First-principles data

According to optB88-vdW//rev-vdW-DF2, the reaction MoH2(EtCp)2* + H* → MoH(EtCp)2* + H2* on Mo(110) (remark: this method puts whole depositions too far uphill) has an energy change of the surface reaction, each species adsorbed on its own of 0.76 eV.
According to HSE06-D3(BJ)//r2SCAN+rVV10, the reaction O-H* + HBpin → O-B(pin)* + H2 (HBpin = pinacolborane) on a-SiO2 with an OH site density of 4.1 sites/nm² (1.45 nm² cell) (remark: not checked against measurements; one patch of a glass that a learned potential made; the slab has a lower form) has an E(adsorbed products) − E(separated reactants) of -0.94 eV, a ΔE, separated reactants → separated products of -0.86 eV and an energy cost of desorbing the volatile by-product of 0.09 eV.
According to optB88-vdW//rev-vdW-DF2, SiBrN(CH3)2_ads → SiN(CH3)2_ads + Br_ads on silicon-terminated tetragonal WSi2(112) (remark: not checked against measurements) has an energy change of the surface reaction, each species adsorbed on its own of -0.15 eV.
According to RPBE//rev-vdW-DF2, *Al(C2H5)2(CH3) → *Al(C2H5)2 + *CH3 on the Al-terminated (110) facet of Al3Ta (remark: this method puts whole depositions too far uphill) has an energy change of the surface reaction, each species adsorbed on its own of -0.09 eV.
At the rev-vdW-DF2//r2SCAN+rVV10 level, the reaction O-H* + HfCl4 → O-HfCl3* + HCl at a full inhibitor layer of (dimethylamino)trimethylsilane (bound by SiMe3(NMe2) + H* → SiC3H9* + C2H7N; 2.0 per nm²) on β-Si3N4(0001) with mixed OH/NH termination (6.0 and 6.0 groups per nm², respectively) (1.50 nm² cell) (remark: not checked against measurements; the slab has a lower form) shows a ΔE, separated reactants → separated products of 0.73 eV.
At the r2SCAN+rVV10//rev-vdW-DF2 level, the reaction cyclo[CH2CHCHCHCHCH]* → C6H6* + H* on Si-terminated TiSi(210) (axes b < c < a) (remark: not checked against measurements) shows an energy change of the surface reaction, each species adsorbed on its own of -0.50 eV.
At the RPBE//rev-vdW-DF2 level, the reaction Si2Cl6* → 2 SiCl3* on Si-terminated Mo3Si(110) (remark: not checked against measurements) shows an energy change of the surface reaction, each species adsorbed on its own of -2.04 eV.
According to rev-vdW-DF2, the reaction CH3C(C)C(CH)CH3* + O* → CH3C(C)C(C)CH3* + OH* on the Ru(0001) surface (remark: not checked against measurements) has an energy change of the surface reaction, each species adsorbed on its own of 0.46 eV.
According to rev-vdW-DF2//r2SCAN+rVV10, the etch step *CoCl + *Cl → CoCl2(g) (the Co is an adatom, and takes Cl from the terrace) on Co(0001) with 7.1×10¹⁴ Cl/cm² on its terrace (0.84 nm² cell) (remark: not checked against measurements; the open-shell product is less sure) has a reaction energy with the separated products as the final state of 2.11 eV and a negative of the adsorption energy of the gaseous product in its most stable adsorbed form found of 2.60 eV.
According to optB88-vdW//rev-vdW-DF2, the reaction of adsorbed MoBr2 with adsorbed H to form adsorbed MoBr and adsorbed HBr on the Si-terminated (112) surface of MoSi2 in the tetragonal structure (remark: this method puts whole depositions too far uphill) has an energy change of the surface reaction, each species adsorbed on its own of 1.74 eV.
At the optB88-vdW//rev-vdW-DF2 level, the reaction Ta(N(CH3)2)3(NH2)* + H* → Ta(N(CH3)2)2(NH2)* + HN(CH3)2* on N-terminated ε-TaN(10-11) (remark: this method puts whole depositions too far uphill) shows an energy change of the surface reaction, each species adsorbed on its own of 0.38 eV.
At the r2SCAN+rVV10//rev-vdW-DF2 level, the reaction Rh(MeCp)(chd)* → Rh(cyclo[C(CH2)CHCHCHCH])(chd)* + H* on Rh(211) (chd: 1,3-cyclohexadiene) (remark: this method puts whole depositions too far uphill; a bond is so stretched that an adsorbate may be little more than its pieces; the slab's lower magnetic state isn't used) shows an energy change of the surface reaction, each species adsorbed on its own of -1.79 eV.
At the RPBE//rev-vdW-DF2 level, the reaction CH3N(a) → CH3(a) + N(a) on δ-Ni2Si(100), Ni termination, b < a < c axis convention (remark: not checked against measurements) shows an energy change of the surface reaction, each species adsorbed on its own of 0.55 eV.
At the optB88-vdW//rev-vdW-DF2 level, Ir(CH2CHCH)(ads) → Ir(ads) + CH2CHCH(ads) on IrSi(011) (Si termination, axis order b < a < c) (remark: this method puts whole depositions too far uphill) shows an energy change of the surface reaction, each species adsorbed on its own of 0.18 eV.
At the rev-vdW-DF2//r2SCAN+rVV10 level, the reaction N-AlMe(OiPr)* + N → N-AlMe(OCMe2)* + NH (hydrogen abstraction by a radical; following N-H* + AlMe2(OiPr) → N-AlMe(OiPr)* + CH4; the grafted Al is bonded to one N and one NH2 of the surface) on AlN(10-10) with every surface Al capped by one NH2 and every surface N by one H (0.93 nm² cell) (remark: not checked against measurements) shows an E(separated products) − E(separated reactants) of 0.31 eV, a ΔE (separated reactants → adsorbed products, before desorption) of 0.03 eV and an energy change on desorption of the product molecule (adsorbed → gas) of 0.28 eV.
At the rev-vdW-DF2//r2SCAN+rVV10 level, the etch step *ReF3 + *F → ReF4(g) (the Re is an adatom, and takes F from the terrace) on Re(0001) with 1.0×10¹⁴ F/cm² on its terrace (1.05 nm² cell) (remark: not checked against measurements; the open-shell product is less sure) shows a reaction energy with the separated products as the final state of 4.23 eV, an energy of the desorbed gaseous product relative to its adsorbed state of 3.75 eV and a negative of the adsorption energy of the gaseous product in its most stable adsorbed form found of 3.86 eV.